elemental lead (Pb) [No. 141] | DFT-PBEsol | density of states within about 0.2 eV of the Fermi level 0.581 states/eV per atom | mean Fermi velocity 12.29 10⁵ m/s
aluminium antimonide (AlSb) [No. 187], in the unit cell of InSb | DFT (LDA) | density of states within about 0.2 eV of the Fermi level 0.529 states/eV per atom
Co<sub>2</sub>W [No. 164], in the unit cell of WMo<sub>2</sub> | DFT (r2SCAN) | density of states within about 0.2 eV of the Fermi level 0.865 states/eV per atom | spin polarisation near the Fermi level -30.96 % | largest spin moment on one atom 1.971 μB
antiperovskite CSc<sub>3</sub>Sn | DFT-PBEsol | density of states within about 0.2 eV of the Fermi level 0.486 states/eV per atom